We ran r2SCAN+rVV10 on amorphous Si0.62Na0.31Zr0.07O1.54 (remark: a learned potential made the glass) and found that its density (d) is 2.590 g/cm3, its Young's modulus (Y) is 58.5 GPa, its ⟨CN_cation⟩ is 4.53, its mean nearest-neighbour bond distance is 1.966 angstrom and its E_form is -2.88 eV per atom.

We ran r2SCAN+rVV10 on amorphous hafnium zirconium oxide (Hf0.91Zr0.09O2) (remark: a learned potential made the glass) and found that its density (d) is 9.091 g/cm3, its Young's modulus (Y) is 147 GPa, its ⟨CN_cation⟩ is 6.38, its mean nearest-neighbour bond distance is 2.103 angstrom and its E_form is -3.72 eV per atom.

When amorphous SnZnOx (Sn:Zn = 53:47) is calculated with r2SCAN+rVV10 (remark: a learned potential made the glass), the density (d) is 6.201 g/cm3, the Young's modulus (Y) is 110 GPa, the ⟨CN_cation⟩ is 5.16, the mean nearest-neighbour bond distance is 2.037 angstrom and the E_form is -1.69 eV per atom.

We ran r2SCAN+rVV10 on amorphous Sn0.55In0.19Si0.18Zn0.08O1.82 (remark: a learned potential made the glass) and found that its density (d) is 5.895 g/cm3, its Young's modulus (Y) is 119 GPa, its ⟨CN_cation⟩ is 5.45, its mean nearest-neighbour bond distance is 2.026 angstrom and its E_form is -1.97 eV per atom.